First-principles data

r2SCAN with HSE06 band edges run on NbInO4 [C2/m] (remark: only lower bounds) finished: p type limit above valence band = 2.31 eV
r2SCAN with HSE06 band edges run on NbLiO2 [R3m] finished: p type limit above valence band = -0.82 eV, n type limit below conduction band = 0.45 eV
r2SCAN with HSE06 band edges run on NbInSr2O6 [P2_1/c] finished: p type limit above valence band = 1.86 eV, n type limit below conduction band = 1.09 eV
r2SCAN with HSE06 band edges run on NbGaSr2O6 [I4/m] finished: p type limit above valence band = 1.67 eV, n type limit below conduction band = 0.80 eV
r2SCAN with HSE06 band edges run on W3ZrFr2O12 [C2] (remark: only lower bounds) finished: p type limit above valence band = 2.59 eV, n type limit below conduction band = 0.17 eV
r2SCAN with HSE06 band edges run on Nb2Ba4TeO12 [R3m] finished: p type limit above valence band = 1.86 eV
r2SCAN with HSE06 band edges run on monoclinic AlNbO4 [C2/m] (remark: only lower bounds) finished: p type limit above valence band = 2.00 eV, n type limit below conduction band = -0.05 eV
r2SCAN with HSE06 band edges run on Hf2ON2 [I4/mmm] finished: p type limit above valence band = 1.33 eV, n type limit below conduction band = -0.22 eV
r2SCAN with HSE06 band edges run on Al5C3N [P6_3mc] (remark: With the donors and the acceptors in one growth, its two limits cross, so at every Fermi level some native defect's formation energy is below zero, and by these energies the crystal would disorder or decompose in that growth) finished: p type limit above valence band = 1.01 eV, n type limit below conduction band = 0.68 eV
r2SCAN with HSE06 band edges run on rhombohedral NbLiO3 [R3c] finished: p type limit above valence band = 2.31 eV, n type limit below conduction band = 0.38 eV
r2SCAN with HSE06 band edges run on YOF [Pnma] finished: p type limit above valence band = 1.70 eV, n type limit below conduction band = 1.06 eV
r2SCAN with HSE06 band edges run on SrAl2GeO6 [C2/c] (remark: only lower bounds) finished: p type limit above valence band = 2.23 eV, n type limit below conduction band = 1.14 eV